With r2SCAN+rVV10, we obtain for GaMe3 adsorbed on Ge(100)-(2×1), with one SH and one H on each dimer, and every SH on the same side of the row (coverage 0.78 per nm², intact) (remark: at best metastable, as a reacted form is lower in r2SCAN+rVV10) a shortest bond from adsorbate Ga to surface S of 2.63 Å and a largest change in Ga-C bond length on adsorption of 0.026 Å.